TlGdP₄O₁₂ in C2/c; DFT (r2SCAN); shortest P–O bond length 1.48 Å; shortest Gd–O bond length 2.37 Å; shortest Tl–O bond length 2.79 Å
sodium lithium neptunium telluride Na₃LiNp₂Te₆ in C2/m; r2SCAN+rVV10; shortest Np–Te bond length 3.05 Å; shortest Li–Te bond length 3.11 Å; shortest Na–Te bond length 3.17 Å
lithium radium arsenide Li₃RaAs₂ in C2/m; DFT (r2SCAN); first-neighbor distance r(As–As) 2.52 Å; shortest Li–As bond length 2.61 Å; first-neighbor distance r(Li–Li) 2.69 Å; shortest Ra–As bond length 3.40 Å
Mg2Pd4AuSb in R-3m; DFT (r2SCAN); shortest Pd–Sb bond length 2.68 Å; shortest Mg–Pd bond length 2.70 Å; shortest Pd–Au bond length 2.81 Å
CaAuAl2 in Cmcm; DFT (r2SCAN); shortest Au–Al bond length 2.63 Å; shortest Ca–Au bond length 2.95 Å
Ba2AgAuBi2 in P-6m2; r2SCAN+rVV10; shortest Ag–Bi bond length 2.84 Å; shortest Au–Bi bond length 2.84 Å; shortest Ba–Bi bond length 3.66 Å
Pd₃Pt₄Zn intermetallic in C2/m; DFT (r2SCAN); shortest Pt–Zn bond length 2.68 Å; first-neighbor distance r(Pd–Pd) 2.73 Å; shortest Pd–Zn bond length 2.74 Å; first-neighbor distance r(Pt–Pt) 2.74 Å
thallium strontium uranium bromide Tl₂SrUBr₈ in P1̄; r2SCAN+U; shortest U–Br bond length 2.74 Å; shortest Sr–Br bond length 2.97 Å; shortest Tl–Br bond length 3.11 Å
Sr2Mg6Al3 in P-62m; DFT (r2SCAN); shortest Mg–Al bond length 2.79 Å; shortest Sr–Mg bond length 3.53 Å
Mg2MnSc3S8 in C2/m; DFT (r2SCAN); shortest Mg–S bond length 2.42 Å; shortest Mn–S bond length 2.42 Å; shortest Sc–S bond length 2.55 Å
cubic rubidium hexafluorotitanate; DFT (r2SCAN); shortest Ti–F bond length 1.87 Å; shortest Rb–F bond length 3.04 Å
PdPS₄ in P1̄; r2SCAN+rVV10; shortest P–S bond length 2.02 Å; shortest Pd–S bond length 2.30 Å